Simulation summary

ordered Ba0.5Ca0.5Pb2 [Pnma, No. 62] ((010) biaxial strain, ε = +4.5%) was studied in r2SCAN, where its a-axis length equals 9.947 Å, its b equals 7.003 Å, its cell parameter along the c axis equals 12.33 Å, its calculated density equals 7.783 g/cm3, its mean NN distance equals 3.275 Å and its min. Ca–1NN distance equals 3.232 Å.
PbMgSn3Se2Te3 [Amm2, No. 38] ((001) biaxial strain, ε = -0.5%) was studied in r2SCAN, where its a-axis length equals 6.177 Å, its b equals 6.179 Å, its cell parameter along the c axis equals 31.13 Å, its calculated density equals 6.307 g/cm3, its mean NN distance equals 2.940 Å and its min. Sn–1NN distance equals 2.826 Å.
Within r2SCAN, MgPtNiIn [F-43m, No. 216] is found to have an a-axis length of 6.301 Å, a calculated density of 10.43 g/cm3, a mean NN distance of 2.729 Å, a min. In–1NN distance of 2.729 Å and a maximum distance from In to its first-shell neighbors of 2.729 Å.
C8H7ClO2Ru [P-1, No. 2] ((001) biaxial strain, ε = +3%) was studied in r2SCAN+D3(BJ), where its a-axis length equals 6.939 Å, its b equals 7.794 Å, its cell parameter along the c axis equals 9.233 Å, its calculated density equals 1.981 g/cm3, its mean NN distance equals 1.225 Å and its min. Ru–1NN distance equals 1.858 Å.
AgCu4NiSn2 [Pm, No. 6] ((010) biaxial strain, ε = +2%) was studied in r2SCAN, where its a-axis length equals 5.597 Å, its b equals 4.258 Å, its cell parameter along the c axis equals 5.642 Å, its calculated density equals 9.152 g/cm3, its mean NN distance equals 2.602 Å and its min. Ag–1NN distance equals 2.648 Å.
In8N4P2SbAs [Cm, No. 8] was studied in r2SCAN, where its a-axis length equals 26.45 Å, its b equals 3.862 Å, its cell parameter along the c axis equals 6.750 Å, its calculated density equals 5.963 g/cm3, its mean NN distance equals 2.323 Å and its conventional unit-cell parameter β equals 95.08 deg.
Within r2SCAN, ordered In0.5Ga0.5P [P3m1, No. 156] ((0001) biaxial strain, ε = -3%) is found to have an a-axis length of 3.879 Å, a cell parameter along the c axis of 20.14 Å, a calculated density of 4.678 g/cm3, a mean NN distance of 2.396 Å, a min. Ga–1NN distance of 2.348 Å and a maximum distance from Ga to its first-shell neighbors of 2.375 Å.
Within HSE06, MgTiCl6 [R-3, No. 148] is found to have an a-axis length of 6.209 Å, a cell parameter along the c axis of 16.65 Å, a calculated density of 2.554 g/cm3 and a mean NN distance of 2.363 Å.
ScGaAl2O6 [P-3m1, No. 164] (uniaxial strain ∥ [0001]: -3%) was studied in r2SCAN, where its a-axis length equals 3.167 Å, its cell parameter along the c axis equals 11.31 Å, its calculated density equals 4.474 g/cm3, its mean NN distance equals 1.887 Å, its min. O–1NN distance equals 1.828 Å and its maximum distance from O to its first-shell neighbors equals 2.092 Å.
In7Pb5 [Pmm2, No. 25] ((001) biaxial strain, ε = +1.5%) was studied in r2SCAN, where its a-axis length equals 3.391 Å, its b equals 10.63 Å, its cell parameter along the c axis equals 9.604 Å, its calculated density equals 8.821 g/cm3, its mean NN distance equals 3.362 Å and its min. In–1NN distance equals 3.318 Å.
Cd6S5Te [R3, No. 146] (under 3 GPa) was studied in HSE06, where its a-axis length equals 7.232 Å, its cell parameter along the c axis equals 20.42 Å, its calculated density equals 5.183 g/cm3, its mean NN distance equals 2.532 Å, its min. Cd–1NN distance equals 2.496 Å and its maximum distance from Cd to its first-shell neighbors equals 2.751 Å.
CaLaPTe [R3m, No. 160] was studied in PBEsol, where its a-axis length equals 4.325 Å, its cell parameter along the c axis equals 21.39 Å, its calculated density equals 4.853 g/cm3 and its mean NN distance equals 2.986 Å.
Within HSE06+D3, CO2-III (under 4 GPa) is found to have an a-axis length of 5.045 Å, a b of 4.546 Å, a cell parameter along the c axis of 6.194 Å, a calculated density of 2.057 g/cm3, a mean NN distance of 1.160 Å and a min. O–1NN distance of 1.160 Å. Experimentally, CO2 (solid, Pa-3) at ambient pressure has a density of 1582 kg/m³ (183 K).
KrF3 [P21/c, No. 14] (under 1.5 GPa) was studied in r2SCAN+D3(BJ), where its a-axis length equals 5.927 Å, its b equals 6.966 Å, its cell parameter along the c axis equals 5.821 Å, its calculated density equals 3.892 g/cm3, its mean NN distance equals 1.878 Å and its min. F–1NN distance equals 1.865 Å.
Within r2SCAN, Nb2Au3 [I4/mmm, No. 139] is found to have an a-axis length of 2.902 Å, a cell parameter along the c axis of 20.69 Å, a calculated density of 14.80 g/cm3 and a mean NN distance of 2.879 Å.
Cu2InAlSe4 [Aem2, No. 39] was studied in r2SCAN, where its a-axis length equals 8.073 Å, its b equals 8.094 Å, its cell parameter along the c axis equals 11.33 Å, its calculated density equals 5.246 g/cm3 and its mean NN distance equals 2.422 Å.